a shorted metal-ferroelectric-metal structure of Pca2_1 Hf0.5Zr0.5O2(001) with Ta-terminated TaN(111) as top and bottom electrodes (t = 8 cation planes, cation-ordered alloy, rock-salt TaN strained to lattice-match the film, sharp single-domain model, P measured from the cubic fluorite phase, 1/2 O vacancies per outermost cation at the top interface, P directed toward the top interface) was studied in r²SCAN+rVV10 (remark: not checked against measurements), where its mean out-of-plane polar cation-anion offset in the bulk equals 0.29 Å.

Within r²SCAN+rVV10, a shorted capacitor of polar (Pca21) Hf0.5Zr0.5O2 (111) between Pt(111) electrodes (6 cation planes thick, ordered alloy, fcc Pt strained to fit the film, abrupt single-domain model, polarization counted from cubic fluorite, with 1/2 O added and 1/2 H added for each outermost cation at its top interface, polarized away from the top interface) (remark: not checked against measurements) is found to have a mean out-of-plane polar cation-anion offset in the bulk of 0.17 Å.